Calculated properties

r²SCAN gives an O atom (bonded to 3 In and 1 Ga at 2.08 to 2.16 Å) in amorphous indium gallium oxide with an atomic In:Ga ratio of 1:1 (no defects, quench #2) (remark: such values missed their lab check; a learned potential made the glass) a quadrupole coupling C_Q of ¹⁷O of 2.29 MHz and a field-gradient asymmetry η of 0.04.
rev-vdW-DF2//r²SCAN+rVV10 predicts that the reaction O-H* + Ru(EtCp)2 → O-Ru(EtCp)* + EtCpH (Ru(EtCp)2 = bis(ethylcyclopentadienyl)ruthenium) on a-Si2N2O with mixed termination (1.7 NH2 + 3.4 OH + 3.4 NH per nm²) (1.18 nm² supercell) (remark: not checked against measurements; its edge-sharing tetrahedra may be unusually reactive; one patch of a glass that a learned potential made; the slab has a lower form) has a reaction energy (from the separated reactants to the adsorbed products) of 0.54 eV, a reaction energy (from the separated reactants to the separated products) of 2.08 eV, a reaction energy (from the separated reactants to the separated products, with the surface annealed) of 2.01 eV and a desorption energy of the gaseous product of 1.54 eV.
r²SCAN with a full core hole gives an O atom (neighbours Ga at 1.93 Å (which has 5 O), Zn at 1.94 Å (4 O), Zn at 2.13 Å (5 O), In at 2.16 Å (6 O)) in InGaZnO4 in the amorphous state (quenched structure 6, no defects, broadening of 1 eV, energy axis shifted so the ZnO peak matches experiment) (remark: not checked against measurements; a learned potential made the glass) a peak cross-section of the O K-edge absorption (1st of 3 peaks) of 1.15 Mb, a peak cross-section of the O K-edge absorption (2nd of 3 peaks) of 0.71 Mb and a peak cross-section of the O K-edge absorption (3rd of 3 peaks) of 0.57 Mb.
PBEsol ΔSCF on r²SCAN+rVV10 geometries predicts that an F atom (bonded to Ti; accepting an H bond from O; one of 4 alike) of intact adsorbed TiF4 on amorphous SiO2 with 4.1 OH per nm² (coverage 0.69 per nm²) (remark: its lab check passed, but had no case like this; one small patch, and a learned potential made the glass; the surface is metastable, as it has a lower form) has a core-level F 1s binding energy (from the vacuum level of the adsorbate-free surface, calibrated to one measured line) of 690.47 eV.
PBEsol ΔSCF on r²SCAN+rVV10 geometries predicts that a C atom (in C5H7O; bonded to 3 H and C; one of 2 alike) of reacted acetylacetone (enol) (split into C5H7O (on Si) and OH (on Si)) on bare Si(100), with buckled dimers (p(2×2)) (coverage 0.85 per nm²) (remark: other products may be lower; less sure, as electrons probably drifted into a level that the hole pulls down) has a core-level C 1s binding energy (from the vacuum level of the adsorbate-free surface, calibrated to one measured line) of 290.00 eV.
r²SCAN + spin-orbit coupling + Boltzmann transport with a constant relaxation time predicts that Y2B3C2 in #65 (DFT-r2SCAN optimised structure, a0 < c0 < b0) (remark: the same calculation in r2SCAN missed its lab check on Hall coefficients for a constant mean free path; a component's sign depends on the scattering that is assumed) has an ordinary weak-field Hall coefficient at 295 K (negative if electron-like) (field along a) of 0.617 ×10⁻¹⁰ m³/C, an ordinary weak-field Hall coefficient at 295 K (negative if electron-like) (field along b) of -0.744 ×10⁻¹⁰ m³/C, an ordinary weak-field Hall coefficient at 295 K (negative if electron-like) (field along c) of 4.63 ×10⁻¹⁰ m³/C and an ordinary weak-field Hall coefficient at 295 K (negative if electron-like) (averaged over directions) of 1.50 ×10⁻¹⁰ m³/C.
r²SCAN ΔSCF on r²SCAN+rVV10 geometries gives a surface Zr atom (bonded to 6 O, and to O of the adsorbate; 1.6 Å below the adsorbate-free surface's top heavy atom) beside the adsorbed product of the step O-Hf(C5H5)(NMe2)2* + H2O → O-Hf(C5H5)(NMe2)(OH)* + HNMe2 (earlier: HfCp(NMe2)3 binds at O-H and loses NMe2 as HNMe2) on hydroxyl-covered monoclinic ZrO2(-111) with a bridging OH density of 4.5 × 10¹⁴ cm⁻² (0.75 nm⁻² coverage) (remark: its lab check passed, but had no case like this; its calibration, in a metal, may not carry over; the product may have lower forms; less sure for a transition metal in a compound) a core-level Zr 3d5/2 binding energy (from the vacuum level of the adsorbate-free surface, calibrated to one measured line) of 186.12 eV.
r²SCAN gives In-vacancy defect near the interface of an amorphous HfO2 film on amorphous In3GaZn2O8 (at a depth of 3.2 Å in amorphous In3GaZn2O8 from interface 1) (remark: one site in one model; the glass itself may hold the carrier; the same calculation in HSE06 missed its lab check) a transition level above valence band of amorphous In3GaZn2O8 (-1/-3) of 0.78 eV.